Computed values

- regular network In-O bond near the interface of a-In$_{3}$GaZn$_{2}$O$_{8}$ with an a-Al$_{2}$O$_{3}$ overlayer, 1.7 Å into the amorphous In3GaZn2O8 from interface 1, total charge 0, reaction: among the atoms of In-O + HF, a step that breaks In-O, Zn-O, O-Al and O-H and forms Ga-F, In-O, In-O and O-H: r²SCAN (remark: one path at one site in one model; not checked against measurements) energy of the initial state relative to the neutral site alone and HF in the gas 0.00 eV, energy of the final state relative to the neutral site alone and HF in the gas -0.91 eV
- regular Si-O bond near the interface of nitrided SiO2 on 4H-SiC(11-20), 0.7 Å into the amorphous SiO2 from interface 1, total charge 0, reaction: Si-O + HF → Si-F + H-O: r²SCAN (remark: one path at one site in one model; an end point may not be fully relaxed; not checked against measurements) energy of the initial state relative to the neutral site alone and HF in the gas -0.08 eV, energy of the transition state relative to the neutral site alone and HF in the gas 1.04 eV, energy of the final state relative to the neutral site alone and HF in the gas 0.87 eV
- O vacancy near the interface of SiO$_{2}$-on-Si(001) (structure model 2), 1.4 Å into the Si from interface 1, total charge 0, reaction: Si-Si + HF → Si-F + H-Si: HSE06 (remark: one path at one site in one model; may include a change elsewhere in the stack; not checked against measurements) energy of the initial state relative to the neutral site alone and HF in the gas -0.09 eV, energy of the transition state relative to the neutral site alone and HF in the gas 1.52 eV, energy of the final state relative to the neutral site alone and HF in the gas -0.38 eV
- regular network Zn-O bond near the interface of a-InGaZnO$_{4}$ with an a-SiO$_{2}$ overlayer, 0.6 Å into the amorphous SiO2 from interface 1, total charge 0, reaction: Zn-O + HF → Zn-F + H-O: HISS (remark: one path at one site in one model; an end point may not be fully relaxed; not checked against measurements) energy of the initial state relative to the neutral site alone and HF in the gas -0.15 eV, energy of the transition state relative to the neutral site alone and HF in the gas 1.10 eV, energy of the final state relative to the neutral site alone and HF in the gas 0.94 eV